DFT results

r2SCAN meta-GGA gives the strontium nickel nitride SrNiN [Pnma] a slope of ln(magnetic moment) vs. ln(volume) of 0.68 and a bulk modulus (K) of 75.4 GPa.
r2SCAN meta-GGA gives the strontium iridium tin antimonide Sr2Ir4SnSb3 [P-4m2] a plasma energy ħω_p of 3.48 eV, a Fermi-surface rms average of v_F of 5.19 ×10⁵ m/s, a ρ·λ of 22.2 ×10⁻¹⁶ Ω m², a lowest free-carrier plasma energy of 1.87 eV, a max. plasma freq. of 4.05 eV and a resistivity scaling figure of merit ρλ for the best axis of 16.2 ×10⁻¹⁶ Ω m².
r2SCAN+rVV10 predicts that Sr3Ca2Bi3 [P63/mcm] has a magnitude of C_Q(Ca) of 0.222 MHz, a highest NQR transition frequency for Ca of 0.047 MHz, a V_zz at the Bi nucleus of -19.5 ×10²¹ V/m², an asymmetry parameter of the electric field gradient at Bi of 0.05, a magnitude of C_Q(Bi) of 199 MHz and a highest NQR transition frequency for Bi of 33.2 MHz.
r2SCAN meta-GGA predicts that CaPd6In6 [Immm] has a CIELAB lightness L* of 83, an a* of -1, a CIE b* of 10 and a CIELAB chroma C* of 10.
r2SCAN meta-GGA gives intermetallic V3CrFe2 [Cmmm] a single-crystal elastic constant C44 of 91.4 GPa, a single-crystal elastic constant C55 of 89.5 GPa and a single-crystal elastic constant C66 of 102 GPa.
r2SCAN meta-GGA predicts that Ga2Al2GeO8 [C2/m] has an average electron effective mass of 0.35 m0.
r2SCAN meta-GGA predicts that ordered ScIr2Ga0.5Al0.5 [P4/mmm] has a bare Drude plasma energy of 1.99 eV, an α_s (opaque sample) of 45 %, a visible light transmittance of a 10 nm film of 21 % and an average imaginary part of the interband relative permittivity (800–2500 nm) of 34.
r2SCAN meta-GGA predicts that Ti3TeO8 [P1] has a m_h* (14° from b) of 2.3 m0, a m_h at 17° to the (001) plane normal of 14 m0 and a valence-band hole effective mass at an angle of 9° to the reciprocal axis a* of 43 m0.
r2SCAN+rVV10 predicts that intermetallic Sr2InBi4 [I4/mmm] (remark: metallic, and in good metals electrons carry most of the heat) has a B/G of 1.95, a longitudinal sound velocity v_L of 2.95 km s⁻¹, a transverse acoustic velocity of 1.63 km s⁻¹, a mean sound velocity v_m of 1.81 km s⁻¹, a Debye temperature (Θ_D) of 167 K and a minimum lattice thermal conductivity κ_min of 0.33 W m-1 K-1.
r2SCAN+rVV10 predicts that the calcium lead iodide CaPbI4 [C2/m] has a number of 6s electrons per lead atom in filled states of 2.0, an occupied Pb 6s band center relative to the valence band maximum of -6.86 eV, a number of 6p electrons per lead atom in filled states of 1.6, a number of 5p electrons per iodine atom in filled states of 5.5 and an occupied I 5p band center relative to the valence band maximum of -1.58 eV.
r2SCAN+U predicts that NaUI4Cl2 [C2] has a number of 6d electrons per uranium atom in filled states of 2.6, a number of 5f electrons per uranium atom in filled states of 2.8, an occupied U 5f band center relative to the valence band maximum of -1.12 eV, a number of 5p electrons per iodine atom in filled states of 5.2, an occupied I 5p band center relative to the valence band maximum of -1.14 eV and a number of 3p electrons per chlorine atom in filled states of 5.3.
r2SCAN+U+rVV10 gives the cesium silver manganese chloride Cs2AgMnCl5 [Cmc21] a cell volume per atom of 30.0 Å3/atom.
r2SCAN meta-GGA gives Zr4Fe4Ge7 [I4/mmm] a density of states at the Fermi energy of 0.45 per eV per atom.
r2SCAN+U gives kosmochlor (NaCrSi2O6) a mean local plus induced spin moment per Cr atom of 3 μ_B.
r2SCAN meta-GGA gives the strontium titanium rhodium arsenide Sr2TiRh4As3 [P-4m2] a R(450 nm) of 46 %, a R(550 nm) of 48 %, a R(633 nm) of 48 % and a R(650 nm) of 49 %.
r2SCAN meta-GGA gives intermetallic CaZrTiIr2 [I-4m2] a bulk modulus B_0 of 130 GPa.
r2SCAN+rVV10 gives the strontium calcium magnesium selenide Sr2CaMgSe4 [P2/m] a V_zz at the Ca nucleus of 0.58 ×10²¹ V/m², an asymmetry parameter of the electric field gradient at Ca of 0.39, a magnitude of C_Q(Ca) of 0.577 MHz, a highest NQR transition frequency for Ca of 0.122 MHz, a V_zz at the Mg nucleus of -0.148 ×10²¹ V/m² and an asymmetry parameter of the electric field gradient at Mg of 0.73.
r2SCAN meta-GGA gives V4W3Cr2 [C2/m] a mean Bader atomic volume of vanadium of 10.8 Å^3, a mean Bader atomic volume of tungsten of 18.5 Å^3 and a mean Bader atomic volume of chromium of 12.3 Å^3.
r2SCAN meta-GGA predicts that Ra2NpO2(PO4)2 [C2/m] has an average electron effective mass of 8.20 m0.
r2SCAN meta-GGA predicts that the niobium zinc carbide Nb3ZnC2 [P63/mmc] has a cell volume per atom of 13.5 Å3/atom.
r2SCAN+rVV10 predicts that CuScTe2 [C2/m] has a V_zz at the Cu nucleus of 0.55 ×10²¹ V/m², an asymmetry parameter of the electric field gradient at Cu of 0.23, a magnitude of C_Q(Cu) of 2.91 MHz, a highest NQR transition frequency for Cu of 1.47 MHz, a V_zz at the Sc nucleus of 0.32 ×10²¹ V/m² and an asymmetry parameter of the electric field gradient at Sc of 0.70.
r2SCAN meta-GGA gives Zr3Mn2Ga6 [Pmmn] a bulk modulus B_0 of 103 GPa.
r2SCAN meta-GGA predicts that the lithium scandium titanium selenide Li3ScTi2Se6 [C2/m] has a number of 3d electrons per scandium atom in filled states of 1.7, a number of 3d electrons per titanium atom in filled states of 2.7, a DOS-weighted average of E − E_F over occupied Ti 3d states of -2.62 eV, a number of 4p electrons per selenium atom in filled states of 4.9 and a DOS-weighted average of E − E_F over occupied Se 4p states of -3.55 eV.
r2SCAN meta-GGA gives the zirconium tantalum niobium boride ZrTa2NbB4 [Pmm2] a R(450 nm) of 44 %, a R(550 nm) of 47 %, a R(633 nm) of 52 % and a R(650 nm) of 53 %.
r2SCAN+rVV10 gives C10H9Mo2N3O8 [P-1] a bulk modulus B_0 of 23 GPa.
r2SCAN meta-GGA predicts that intermetallic VCoCuGa [F-43m] has a number of 4s electrons per gallium atom in filled states of 1.2, an occupied Ga 4s band center relative to the valence band maximum of -7.98 eV, a number of 4p electrons per gallium atom in filled states of 2.9 and an occupied Ga 4p band center relative to the valence band maximum of -3.94 eV.
r2SCAN meta-GGA predicts that the sodium strontium zinc sulfide Na2SrZn2S4 [C2/m] has an electron effective mass for density of states calculations of 0.29 m0, an effective density of states at the conduction band edge at 300 K of 4e+18 per cm³, an energy separation between the two lowest conduction bands of 0.83 eV, a hole effective mass m_p* of 1.1 m0, a hole density-of-states effective mass of 2.6 m0 and an effective density of states at the valence band edge at 300 K of 1.1e+20 per cm³.
r2SCAN meta-GGA predicts that ordered K0.5Li0.5FeP [P4mm] has a V_zz at the K nucleus of -2.10 ×10²¹ V/m², an asymmetry parameter of the electric field gradient at K of 0.04, a magnitude of C_Q(K) of 3.06 MHz, a highest NQR transition frequency for K of 1.53 MHz, a V_zz at the Li nucleus of 0.15 ×10²¹ V/m² and an asymmetry parameter of the electric field gradient at Li of 0.04.
r2SCAN meta-GGA gives the praseodymium rhodium carbide PrRhC2 [Amm2] an imaginary part of the dielectric constant due to interband transitions at 0.5 eV of 3.4, an imaginary part of the dielectric constant due to interband transitions at 0.75 eV of 3.4, an imaginary part of the dielectric constant due to interband transitions at 1 eV of 6.6, an imaginary part of the dielectric constant due to interband transitions at 1.25 eV of 13, an imaginary part of the dielectric constant due to interband transitions at 1.5 eV of 13 and an imaginary part of the dielectric constant due to interband transitions at 2 eV of 14.
r2SCAN meta-GGA predicts that intermetallic NdZnTl [P63/mmc] has a Bader partial charge averaged over Nd sites of 1.43 e, a Bader partial charge averaged over Zn sites of -0.27 e and a Bader partial charge averaged over Tl sites of -1.16 e.
r2SCAN meta-GGA predicts that intermetallic Zr2Pd [I4/mcm] has a V_zz at the Zr nucleus of -6.56 ×10²¹ V/m², an asymmetry parameter of the electric field gradient at Zr of 0.88, a magnitude of C_Q(Zr) of 27.9 MHz, a highest NQR transition frequency for Zr of 7.53 MHz, a V_zz at the Pd nucleus of -4.83 ×10²¹ V/m² and an asymmetry parameter of the electric field gradient at Pd of 0.00.
r2SCAN+rVV10 shifted to the HSE06 gap gives the rubidium barium tantalum sulfide RbBaTaS4 [Pnma] a RI at 589 nm (along a) of 2.30, a refractive index n_b at 589 nm of 2.34 and a refractive index at 589 nm for light polarized along c of 2.33.